Formula, Space group, Method, Reflectance (450 nm) [%], Reflectance (550 nm) [%], Reflectance (633 nm) [%], Reflectance (650 nm) [%]
tetragonal YAgSb2, "P4/nmm, No. 129", r2SCAN meta-GGA, 46, 46, 47, 47
cubic Sc6CBi2, "Fm-3m, No. 225", r2SCAN meta-GGA, 37, 36, 38, 38
hexagonal Mg3Rh2AgIn3, "P-62m, No. 189", r2SCAN meta-GGA, 49, 46, 57, 58
orthorhombic V3Mn4Al, "Pmmm, No. 47", r2SCAN meta-GGA, 49, 50, 52, 53
YNbC2, Pnma, r2SCAN meta-GGA, 40, 44, 46, 47
orthorhombic NiCuAl, "Pnma, No. 62", r2SCAN meta-GGA, 45, 59, 60, 60
orthorhombic ordered AgGa0.5Al0.5, "Pmm2, No. 25", r2SCAN meta-GGA, 74, 72, 73, 74
tetragonal Y2Pd3ZnGe4, "P-4m2, No. 115", r2SCAN meta-GGA, 46, 47, 50, 51
tetragonal Zr2ZnSb3, "P-4m2, No. 115", r2SCAN meta-GGA, 46, 40, 43, 44
rhombohedral Pd3AuAs8, "R-3, No. 148", r2SCAN meta-GGA, 58, 60, 58, 58
tetragonal ordered In2.5Ga0.5Sn2, "P4/mmm, No. 123", r2SCAN meta-GGA, 88, 82, 88, 89
orthorhombic Mo2CoRh, "Pmmm, No. 47", r2SCAN meta-GGA, 66, 66, 66, 67
Ti4AgSi4, C2/m, r2SCAN meta-GGA, 43, 49, 51, 51
tetragonal LaCu3Zn, "I4mm, No. 107", r2SCAN meta-GGA, 50, 62, 70, 71
hexagonal Sc4InN2S, "P-6m2, No. 187", r2SCAN meta-GGA, 37, 39, 42, 43
rhombohedral CaLa2Rh, "R-3m, No. 166", r2SCAN meta-GGA, 41, 44, 47, 48
monoclinic NbNi2Te3, "P2_1/m, No. 11", r2SCAN+rVV10, 45, 44, 43, 44
tetragonal Pd3Cu2Zn, "P4/mmm, No. 123", r2SCAN meta-GGA, 54, 61, 64, 64
tetragonal CaMg4Ge2, "P4_2/mnm, No. 136", r2SCAN meta-GGA, 57, 61, 56, 55
orthorhombic Sr2HgBi2, "Cmc2_1, No. 36", r2SCAN+rVV10, 46, 48, 46, 45
orthorhombic ZrPtAl2, "Pnma, No. 62", r2SCAN meta-GGA, 52, 54, 55, 55
tetragonal LaMgCoAl2, "P4/mmm, No. 123", r2SCAN meta-GGA, 47, 50, 48, 47
tetragonal Ba2Zn3In5, "P-4m2, No. 115", r2SCAN meta-GGA, 60, 58, 60, 61
CaAu3In3, Pmmn, r2SCAN meta-GGA, 64, 59, 70, 72
cubic Pd6AuBi, "Fm-3m, No. 225", r2SCAN meta-GGA, 56, 57, 63, 65
Ti5NbZn2, I4/mmm, r2SCAN meta-GGA, 52, 54, 54, 55
YPtAu, Cmcm, r2SCAN meta-GGA, 45, 47, 43, 43
Heusler Pd2HfAl, "Fm-3m, No. 225", r2SCAN meta-GGA, 37, 32, 51, 56
LaScZn2In2, P3m1, r2SCAN meta-GGA, 51, 53, 56, 57
tetragonal ordered RhIn0.25Ga0.75, "I4/mmm, No. 139", r2SCAN meta-GGA, 48, 46, 47, 48
La2Mg4NiCu, Amm2, r2SCAN meta-GGA, 60, 65, 65, 65
orthorhombic YAgAu, "Cmcm, No. 63", r2SCAN meta-GGA, 49, 51, 53, 53